| compound | space group | case | method | remark | result |
|---|---|---|---|---|---|
| (100) SrGeOSe2 surface | P2_12_12_1 | thickness t = 9.3 Å | LDA | doubtful: it includes the strain energy of another functional's geometry | surface energy σ 0.60 J/m2 |
| Ba2Ag3Al4Sn | P-4m2 | point defect Ag_Al^0 (site 2 of 3), vs. pure elements, 30 atoms/cell | r2SCAN+SOC | doubtful: it includes the strain energy of another functional's geometry | E_form 0.21 eV |
| Mg2Cd3S2Se3 | Cm | point defect Ag_Mg (next to 1 S and 3 Se), 1 out of 6 | r2SCAN | - | cell length a 21.98 Å; lattice parameter b 4.193 Å; length of lattice vector c 5.930 Å; doped-site bond distance d_avg, averaged over the 4 nearest neighbours 2.598 Å; change in average atomic volume 0.059 % |
| AuSn4Sb2 | C2/m | - | OFR2 | - | computed bandgap energy 0.00 eV |